Within DFT (r2SCAN), ordered Sc2Sn0.5Si0.5O2 [Cmmm] is found to have a crystal density of 3.960 g cm⁻³, an average nearest-neighbor distance of 2.310 angstrom, a length of lattice vector a of 5.016 angstrom, a b-axis length of 13.02 angstrom, a length of lattice vector c of 5.016 angstrom and an average distance between Sn and its 20 nearest neighbours of 3.534 angstrom.
Within DFT (r2SCAN), Cr7Ir [I4/mmm] (remark: doubtful) is found to have a crystal density of 8.706 g cm⁻³, an average nearest-neighbor distance of 2.564 angstrom, a length of lattice vector a of 4.180 angstrom, a length of lattice vector c of 12.14 angstrom and an average nearest-neighbor distance at the 8-coordinate Cr site of 2.578 angstrom.
CuAu2Zn [I-4m2] was studied in DFT (r2SCAN), where its crystal density equals 14.34 g cm⁻³, its average nearest-neighbor distance equals 2.704 angstrom, its length of lattice vector a equals 3.825 angstrom, its length of lattice vector c equals 8.280 angstrom and its average nearest-neighbor distance at the 12-coordinate Cu site equals 2.780 angstrom.
Zr2VMo2 [R-3m] was studied in DFT (r2SCAN), where its crystal density equals 8.070 g cm⁻³, its average nearest-neighbor distance equals 2.746 angstrom, its length of lattice vector a equals 4.636 angstrom, its length of lattice vector c equals 14.10 angstrom and its average nearest-neighbor distance at the 14-coordinate Zr site equals 3.027 angstrom.
Sn3STe2Se3 [P1] was studied in rVV10, where its crystal density equals 5.734 g cm⁻³, its average nearest-neighbor distance equals 2.772 angstrom, its length of lattice vector a equals 6.973 angstrom, its b-axis length equals 7.009 angstrom, its length of lattice vector c equals 7.211 angstrom and its average distance between Se and its 3 nearest neighbours equals 2.813 angstrom.
Within DFT (r2SCAN), TiIrSi [Pnma] is found to have a crystal density of 10.23 g cm⁻³, an average nearest-neighbor distance of 2.483 angstrom, a length of lattice vector a of 6.263 angstrom, a b-axis length of 3.855 angstrom, a length of lattice vector c of 7.208 angstrom and an average nearest-neighbor distance at the 12-coordinate Ir site of 2.731 angstrom.
As measured, HgAl2Se4 (spinel, Fd-3m) has a density of 6.06 g/cm³ (metastable high-pressure phase, X-ray density). Within hybrid DFT (HSE06), HgAl2Se4 [P-42m] is found to have a crystal density of 5.189 g cm⁻³, an average nearest-neighbor distance of 2.450 angstrom, a length of lattice vector a of 5.495 angstrom, a length of lattice vector c of 6.045 angstrom and an average nearest-neighbor distance at the 4-coordinate Al site of 2.416 angstrom.
HfTi5N6 [P4/mmm] was studied in DFT (r2SCAN), where its crystal density equals 6.997 g cm⁻³, its average nearest-neighbor distance equals 2.096 angstrom, its length of lattice vector a equals 3.041 angstrom, its length of lattice vector c equals 12.88 angstrom and its average nearest-neighbor distance at the 6-coordinate Hf site equals 2.169 angstrom.
MnFeAl3 [Cmcm] was studied in DFT (PBEsol), where its crystal density equals 5.129 g cm⁻³, its average nearest-neighbor distance equals 2.457 angstrom, its length of lattice vector a equals 4.175 angstrom, its b-axis length equals 14.24 angstrom, its length of lattice vector c equals 4.178 angstrom and its average distance between Fe and its 8 nearest neighbours equals 2.485 angstrom.
LaCuSnS3 [P21/m] was studied in DFT (PBEsol), where its crystal density equals 5.071 g cm⁻³, its average nearest-neighbor distance equals 2.466 angstrom, its length of lattice vector a equals 4.035 angstrom, its b-axis length equals 10.78 angstrom, its length of lattice vector c equals 6.597 angstrom and its β (conventional cell) equals 107.7 degrees.
In experiments on Ti3P (P42/n), the density is 4.624 g/cm³ (X-ray). Ti3P [Pm-3n] was studied in DFT (r2SCAN), where its crystal density equals 4.915 g cm⁻³, its average nearest-neighbor distance equals 2.525 angstrom, its length of lattice vector a equals 4.904 angstrom and its average nearest-neighbor distance at the 14-coordinate Ti site equals 2.850 angstrom.
Hf2InN2 [P2/m] was studied in rVV10, where its crystal density equals 9.777 g cm⁻³, its average nearest-neighbor distance equals 2.296 angstrom, its length of lattice vector a equals 5.422 angstrom, its b-axis length equals 3.252 angstrom, its length of lattice vector c equals 9.627 angstrom and its β (conventional cell) equals 90.16 degrees.